We ran HSE06 on Hf₅Mo₂ [I4/mmm, No. 139] and found that its enthalpy of formation is 0.06 eV per atom. When Ta₂NbMo₅ [I4/mmm, No. 139] is calculated with optB88-vdW, the enthalpy of formation is -0.15 eV per atom. When PbHg₂ZnTe₄ [R3m, No. 160] is calculated with r²SCAN, the enthalpy of formation is -0.19 eV per atom. We ran r²SCAN on MnFeF₆ [R-3, No. 148] (remark: not the ground state) and found that its enthalpy of formation is -2.67 eV per atom. When Al₃GaNPAs₂ [Cm, No. 8] is calculated with PBEsol, the enthalpy of formation is -0.51 eV per atom. When Pt3Ni5 [R3m] (spins ferromagnetic) is calculated with PBEsol, the enthalpy of formation is 0.04 eV per atom. We ran BLYP on Hf2PdSb3 [P-4m2] and found that its enthalpy of formation is -0.35 eV per atom. We ran PBEsol on Au7Ge [Fm-3m] and found that its enthalpy of formation is 0.03 eV per atom. When HgZn₂Te₃ [Imm2, No. 44] is calculated with LDA (remark: doubtful: it includes the strain energy of another functional's geometry), the enthalpy of formation is -0.31 eV per atom. We ran r²SCAN on Zr₂WTi₂C₅ [R3m, No. 160] (R3m site ordering, fraction of unlike pairs = 12%) and found that its enthalpy of formation is -0.81 eV per atom. We ran SevenNet-0+D3(BJ) (machine-learned potential) on MgSc₂O₄ [Cmce, No. 64] and found that its enthalpy of formation is -3.22 eV per atom. We ran AM05 on WMg₆ [Fm-3m, No. 225] (remark: doubtful: it includes the strain energy of another functional's geometry) and found that its enthalpy of formation is 0.39 eV per atom. We ran PET-OMat-S (machine-learned potential) on MoRu2RhAl2 [P4mm] and found that its enthalpy of formation is -0.52 eV per atom. We ran SevenNet-0 (machine-learned potential) on CaPdNi [Imma, No. 74] and found that its enthalpy of formation is -0.45 eV per atom. We ran OFR2 on ZnFe3S4 [P-43m] (remark: not the ground state; doubtful) and found that its enthalpy of formation is -0.18 eV per atom. We ran PET-OMAD-S (machine-learned potential) on Ti3Au3Zn3Al2Ga [P-1] (P-1 order with 44% unlike pairs) and found that its enthalpy of formation is -0.40 eV per atom. When Ba₄Zn₂Al [R-3m, No. 166] is calculated with mBEEF (remark: doubtful: it includes the strain energy of another functional's geometry), the enthalpy of formation is -0.10 eV per atom. We ran WC on MnAl₆Ge₂ [P-62m, No. 189] and found that its enthalpy of formation is -0.09 eV per atom. When Hf₃Ga₂ [P4/mbm, No. 127] is calculated with r2SCAN+SOC, the enthalpy of formation is -0.52 eV per atom. When GaVO₄ [Cmcm, No. 63] is calculated with MS1 (remark: doubtful: it includes the strain energy of another functional's geometry), the enthalpy of formation is -2.17 eV per atom. When Ba2In2P2O [I4/mmm] is calculated with HSE06 (remark: doubtful: it includes the strain energy of another functional's geometry), the enthalpy of formation is -0.85 eV per atom. We ran rVV10 on CS₂ [Pnma, No. 62] and found that its enthalpy of formation is 0.13 eV per atom. We ran r²SCAN on Tl4Se5Te [I4/m] and found that its enthalpy of formation is -0.27 eV per atom. When TiVPtS6 [Cm] is calculated with rev-vdW-DF2, the enthalpy of formation is -0.94 eV per atom. We ran LAK on Sn₂BiSbTe₅ [P1, No. 1] (P1 site ordering, fraction of unlike pairs = 67%) (remark: doubtful: it includes the strain energy of another functional's geometry) and found that its enthalpy of formation is -0.08 eV per atom. When HfPt₂S₆ [P-31m, No. 162] is calculated with MACE-MPA-0+D3(BJ) (machine-learned potential), the enthalpy of formation is -0.75 eV per atom. We ran rSCAN on CdZn3SnO6 [R3m] (remark: doubtful: it includes the strain energy of another functional's geometry) and found that its enthalpy of formation is -1.54 eV per atom. When V₃SbRh₁₂ [Im-3m, No. 229] is calculated with mBEEF (remark: doubtful: it includes the strain energy of another functional's geometry), the enthalpy of formation is -0.44 eV per atom. We ran HSE06 on Mg₄Pt₂Ag [R-3m, No. 166] (remark: doubtful: it includes the strain energy of another functional's geometry) and found that its enthalpy of formation is -0.68 eV per atom. We ran LDA on Nb₂TaAu₂ [I4/mmm, No. 139] (remark: doubtful: it includes the strain energy of another functional's geometry) and found that its enthalpy of formation is -0.18 eV per atom. We ran PET-OMat-S (machine-learned potential) on TiPt₃ [Pmmn, No. 59] and found that its enthalpy of formation is -0.83 eV per atom. When Co₂InGe [Fm-3m, No. 225] is calculated with rSCAN (remark: doubtful: it includes the strain energy of another functional's geometry), the enthalpy of formation is 0.18 eV per atom.